BiCa4NSe [#63]; r2SCAN + spin-orbit coupling; r2SCAN band gap with spin-orbit coupling: 0.78 eV